Formula	Functional	Remark	Result
interstitial H in amorphous InGaZnO4 of low density (5.53 g/cm³)	DD-PBE0	a learned potential made the glass; not checked against measurements	standard deviation over sites of the lowest single-hop barrier (charge +1, the proton moves to another O) 0.27 eV
an O vacancy holding one H in amorphous In-W-Zn oxide (In:W:Zn = 3:1:2)	r2SCAN	a learned potential made the glass; not checked against measurements	standard deviation over sites of the lowest single-hop barrier (charge +1, from H on metal to a hydroxyl) 0.19 eV; standard deviation over sites of the lowest single-hop barrier (charge +1, H moves among the metals) 0.38 eV
Cl-doped amorphous Ga-Zn-O (one Cl_O, Ga:Zn = 1:2)	HSE06 (relaxed in HSE06)	a learned potential made the glass; not checked against measurements; a lower hop is often missed; one hop doesn't show how mobile it is	standard deviation over sites of the lowest single-hop barrier (charge +1, Cl moves to another place) 0.50 eV
F on O's site in amorphous In-Ga-Zn oxide (In:Ga:Zn = 4:1:1)	HSE06 (relaxed in HSE06)	a learned potential made the glass; not checked against measurements; a lower hop is often missed; one hop doesn't show how mobile it is	standard deviation over sites of the lowest single-hop barrier (charge +1, F moves to another place) 0.56 eV
interstitial oxygen in amorphous gallium zinc oxide (Ga:Zn = 1:5)	DD-PBE0	a learned potential made the glass; not checked against measurements; it may sooner change its charge at some sites; a lower hop is often missed	standard deviation over sites of the lowest single-hop barrier (charge -2, the spare oxide ion moves on) 0.28 eV
interstitial fluorine in amorphous indium zinc oxide (In:Zn = 1:5)	HSE06	a learned potential made the glass; not checked against measurements; a lower hop is often missed; one hop doesn't show how mobile it is	standard deviation over sites of the lowest single-hop barrier (charge -1, F moves to another place) 0.43 eV
Cl-doped amorphous In-Zn-O (one Cl_O, In:Zn = 5:1)	DD-PBE0	a learned potential made the glass; not checked against measurements; a lower hop is often missed; one hop doesn't show how mobile it is	standard deviation over sites of the lowest single-hop barrier (charge +1, Cl moves to another place) 0.72 eV
interstitial hydrogen in amorphous indium scandium oxide (In:Sc = 5:1)	HISS	a learned potential made the glass; not checked against measurements; only 4 of 12 sites gave a value; in r2SCAN it would probably ionise first at most sites	standard deviation over sites of the lowest single-hop barrier (charge -1, from H on metal to a hydroxyl) 0.34 eV